Simulation summary

HfV<sub>2</sub>S<sub>2</sub>Se<sub>4</sub> (P3m1, No. 156) by rVV10 => theoretical band gap 0.00 eV
InAl<sub>2</sub>N<sub>3</sub> (P3m1, No. 156), -1% uniaxial strain along [0001] by r2SCAN => lattice parameter a 3.234 angstrom, length of lattice vector c 7.944 angstrom, mass per unit volume 4.866 g/cm^3, average nearest-neighbor distance ⟨d<sub>NN</sub>⟩ 1.911 angstrom, min. N–1NN distance 1.844 angstrom, maximum distance from N to its first-shell neighbors 2.166 angstrom
Cs<sub>3</sub>NbO<sub>4</sub> (Imm2, No. 44) by HSE06 => theoretical band gap 4.97 eV
SrCa<sub>4</sub>CdTe<sub>6</sub> (C2/m, No. 12) by HSE06 => lowest q = 0 optical phonon frequency ν<sub>opt</sub> (minus sign if imaginary) 34.11 cm⁻¹